Computed values

| Compound | Space group | Case | Method | Remark | Result |
|---|---|---|---|---|---|
| InGaZnO4 | #10 | Zn_Ga-Al_Ga pair, Ga and Zn ordered in rows, charge -1, atom: O with 3 Zn at 1.94 to 1.98 Å and 1 Al at 1.95 Å, 2.0 Å from the defect | DFT-r2SCAN | - | ground-state q_Bader(O) -1.38 e; Bader charge difference Δq of O (defective minus pristine crystal) -0.08 e |
| α-cristobalite SiO2(101) slab with single (Q3) silanols at a coverage of 4.9 nm⁻² | - | O atom (in C6H20GeHfN3O3; bonded to Ge and Hf; accepting an H bond from O) of the adsorbed product of the step Ge-O-H* + Hf(NMe2)4 → Ge-O-Hf(NMe2)3* + HNMe2 (earlier: GeCl4 binds at O-H and loses Cl as HCl, then H2O replaces the grafted group's Cl with OH, releasing HCl (three times)), surface concentration Γ = 0.61 nm⁻² | r²SCAN on r²SCAN+rVV10 geometries | the product may have lower forms | Bader atomic charge q(O) in the electronic ground state -1.29 e; Bader charge on O in the core-hole state, including the charge of the hole -0.77 e; number of electrons gained by the adsorbate on core-hole formation from Bader analysis, which overestimates the charge transfer 0.16 |
| alpha-Al2O3 | #167 | N_O-Ge_Al pair, charge state 0 | DFT-r2SCAN | - | q_Bader(O) for one atom 2.9 Å from the defect center -1.58 e; average Bader charge of 2 O atoms 3.0 Å from the defect center -1.69 e; q_Bader(Al) for one atom 3.2 Å from the defect center 2.52 e; q_Bader(O) for one atom 3.3 Å from the defect center -1.68 e; q_Bader(O) for one atom 3.4 Å from the defect center -1.68 e |
| cubic Y2O3 | #206 | Ti_Y center, +1 charge state, on the 6-fold coordinated Y site (Y–O = 2.28 Å) | DFT-r2SCAN | - | average Bader charge of 6 O atoms 2.0 Å from the defect center -1.39 e; average Bader charge of 6 Y atoms 3.5 Å from the defect center 2.20 e; average Bader charge of 3 Y atoms 4.0 Å from the defect center 2.20 e |
| hydroxylated monoclinic HfO2(-111), with 2.3 terminal OH and 2.3 bridging OH per nm² | - | surface O atom (bonded to H and Hf, and to Si of the adsorbate; donating an H bond to O; 0.4 Å above the adsorbate-free surface's top heavy atom) beside reacted SiMe3(OMe) (split into C3H9Si (on O) and CH3O (on Hf)), coverage 0.76 per nm² | r²SCAN on r²SCAN+rVV10 geometries | other products may be lower | Bader atomic charge q(O) in the electronic ground state -1.51 e; Bader charge on O in the core-hole state, including the charge of the hole -0.92 e |
| bare Si(100) in the p(2×2) buckled-dimer reconstruction | - | O atom (bonded to C; 4.3 Å above the adsorbate-free surface's top heavy atom; one of 3 alike) of intact adsorbed W(CO)6, surface concentration Γ = 0.85 nm⁻² | r²SCAN on r²SCAN+rVV10 geometries | at best metastable, as a reacted form is lower | Bader atomic charge q(O) in the electronic ground state -1.13 e; difference between the highest and lowest initial-state O 1s shifts of like atoms 0.15 eV |
| pristine monoclinic ZrO2(-111) | - | O atom (bonded to C, and to Zr of the surface) of intact adsorbed HCOOH, surface concentration Γ = 0.75 nm⁻² | r²SCAN on r²SCAN+rVV10 geometries | at best metastable, as a reacted form is lower | Bader atomic charge q(O) in the electronic ground state -1.26 e; Bader charge on O in the core-hole state, including the charge of the hole -0.72 e; number of electrons gained by the adsorbate on core-hole formation from Bader analysis, which overestimates the charge transfer 0.34 |